DFT results

C$_7$H$_8$O$_4$ in P2$_1$/c was studied in HSE06, where its calculated least direct gap equals 6.36 eV and its calculated band gap with spin-orbit coupling equals 6.27 eV.
Within r2SCAN, Zr$_3$Ti$_{13}$ in Amm2 is found to have an electrons per atom (filled shells, Zr 4d) of 3.3, a band centre from the Fermi level (filled shells, Zr 4d) of -1.68 eV, an electrons per atom (filled shells, Ti 3d) of 2.9 and a band centre from the Fermi level (filled shells, Ti 3d) of -1.35 eV.
As$_2$Te$_2$O$_9$ in Cc was studied in r²SCAN shifted to the HSE06 gap, where its refractive index at 589 nm (at 27° from c) equals 1.98, its refractive index at 589 nm (along b) equals 2.01 and its refractive index at 589 nm (at 13° from a) equals 2.09.
YScIr$_4$ in F$\bar{4}$3m was studied in r2SCAN, where its mean Bader basin volume (Y) equals 13.7 Å³, its mean Bader basin volume (Sc) equals 10.9 Å³ and its mean Bader basin volume (Ir) equals 19.7 Å³.
Within r²SCAN+rVV10, C$_5$H$_8$ClNO$_3$ in P2$_1$2$_1$2$_1$ is found to have an electron density of states mass of 7.2 m_e, an effective density of conduction states at 300 K of 4.8e+20 per cm³, a distance to the next conduction band of 0.00 eV, a hole mass of 5.2 m_e, a hole density of states mass of 4.2 m_e and an effective density of valence states at 300 K of 2.2e+20 per cm³.
Within r2SCAN, Ni$_5$SnS in P4/mmm is found to have a resistivity times mean free path along worst axis of 14.8 ×10⁻¹⁶ Ω m² and a spin polarisation of current of 18 %.
Within r2SCAN, Cs$_3$KCd$_2$Pb$_2$ in Pm is found to have an electron density of states mass of 0.97 m_e, an effective density of conduction states at 300 K of 2.4e+19 per cm³, a distance to the next conduction band of 0.19 eV, a hole mass of 2.2 m_e, a hole density of states mass of 6.6 m_e and an effective density of valence states at 300 K of 4.2e+20 per cm³.
RbVCl$_2$F in P4/mmm was studied in r²SCAN+U, where its energy of formation equals -2.2 eV per atom.